Crystal & Symmetry & Case & Theory & Result \\
\hline
Cs2MgI2Br2 & I4/mmm, #139 & temperature: 300 & Boltzmann equation in PET-MAD, on a structure that the potential relaxed and DFT didn't & off-diagonal share of the lattice thermal conductivity at 300 K in an MLIP-based BTE calculation 15 %; relative contribution of four-phonon processes to the scattering of heat-carrying modes at 300 K, from the Boltzmann transport equation with a machine-learned potential 17 %; κ-weighted median phonon MFP (MLIP, BTE, 300 K) 5.8 nm \\
HgB2O3F2 & Cm & temperature: 300 & Boltzmann equation in PET-MAD, on a structure that the potential relaxed and DFT didn't & off-diagonal share of the lattice thermal conductivity at 300 K in an MLIP-based BTE calculation 5 %; relative contribution of four-phonon processes to the scattering of heat-carrying modes at 300 K, from the Boltzmann transport equation with a machine-learned potential 7 %; κ-weighted median phonon MFP (MLIP, BTE, 300 K) 13.4 nm; MLIP lattice thermal conductivity in the a direction at 300 K from the phonon BTE 6.92 W/mK; κ_lat along the b axis at 300 K from the phonon Boltzmann equation with a machine-learned potential 4.87 W/mK; lattice contribution to the c-axis thermal conductivity at 300 K from Boltzmann transport theory with a machine learning potential (MLP) 2.74 W/mK \\
Ba2BiI & R-3m & temperature: 300 & Boltzmann equation in PET-MAD, on a structure that the potential relaxed and DFT didn't & off-diagonal share of the lattice thermal conductivity at 300 K in an MLIP-based BTE calculation 7 %; relative contribution of four-phonon processes to the scattering of heat-carrying modes at 300 K, from the Boltzmann transport equation with a machine-learned potential 22 %; κ-weighted median phonon MFP (MLIP, BTE, 300 K) 12.1 nm; MLIP lattice thermal conductivity in the a direction at 300 K from the phonon BTE 0.88 W/mK; κ_lat along the b axis at 300 K from the phonon Boltzmann equation with a machine-learned potential 0.88 W/mK; lattice contribution to the c-axis thermal conductivity at 300 K from Boltzmann transport theory with a machine learning potential (MLP) 0.55 W/mK \\
CsCdSb (cesium cadmium antimonide) & P-6m2, #187 & temperature: 300 & Boltzmann equation in PET-MAD, on a structure that the potential relaxed and DFT didn't & off-diagonal share of the lattice thermal conductivity at 300 K in an MLIP-based BTE calculation 1 %; relative contribution of four-phonon processes to the scattering of heat-carrying modes at 300 K, from the Boltzmann transport equation with a machine-learned potential 21 %; κ-weighted median phonon MFP (MLIP, BTE, 300 K) 21.8 nm \\
Sr2SeCl2 & P-3m1, #164 & temperature: 300 & Boltzmann equation in PET-MAD, on a structure that the potential relaxed and DFT didn't & off-diagonal share of the lattice thermal conductivity at 300 K in an MLIP-based BTE calculation 10 %; relative contribution of four-phonon processes to the scattering of heat-carrying modes at 300 K, from the Boltzmann transport equation with a machine-learned potential 13 %; κ-weighted median phonon MFP (MLIP, BTE, 300 K) 8.8 nm \\
Cs2BeSiO4 & Cmc2_1, #36 & temperature: 300 & Boltzmann equation in PET-MAD, on a structure that the potential relaxed and DFT didn't & off-diagonal share of the lattice thermal conductivity at 300 K in an MLIP-based BTE calculation 8 %; relative contribution of four-phonon processes to the scattering of heat-carrying modes at 300 K, from the Boltzmann transport equation with a machine-learned potential 9 %; κ-weighted median phonon MFP (MLIP, BTE, 300 K) 5.0 nm \\